First-principles data

Compound & Space group & Case & Method & Cleavage energy E$_{cl}$ [J/m2] \\
\hline
Na$_2$H$_6$PtO$_6$ & P$\bar{3}$, No. 147 & 2D sheet, 2 monolayers & vdW-DF-cx & 0.74 \\
NbS$_2$H & R3m, No. 160 & 2D sheet, 4 monolayers & HSE06+D3 & 0.35 \\
GaTeSiAs & P3m1, No. 156 & 2D sheet, 2 monolayers & r2SCAN+D3(BJ) & 0.29 \\
LiTlCl$_4$ & C2/m, No. 12 & 2D sheet, 1 ML & HSE06+D3 & 0.14 \\
CdAt2 & R-3m & sheet, 4 layers & PET-MAD-S 1.6+D3(BJ) (machine-learned potential) & 0.27 \\
ordered GaTe$_{0.5}$S$_{0.5}$ & P$\bar{3}$m1, No. 164 & 2D sheet, 1 ML & HSE06+D3 & 0.20 \\
ordered W$_{0.5}$Mo$_{0.5}$Se$_{0.5}$Te$_{1.5}$ & Pmn2$_1$, No. 31 & 2D sheet, 2 monolayers & rVV10 & 0.48 \\
ZrS2 & R-3m & sheet, 1 layer & DFT (LDA) & 0.16 \\
HgSe & Pnma & sheet, 3 layers & SevenNet-l3i5+D3(BJ) (machine-learned potential) & 0.49 \\
Ga6Te5Se & Cm & sheet, 1 layer & r2SCAN+D3(BJ) & 0.26 \\
Hf3TiS3Se5 & Pm & sheet, 1 layer & r2SCAN+rVV10 & 0.31 \\
ordered In$_{0.25}$Ga$_{0.75}$Se & Cm, No. 8 & 2D sheet, 1 ML & SevenNet-l3i5+D3(BJ) (machine-learned potential) & 0.29 \\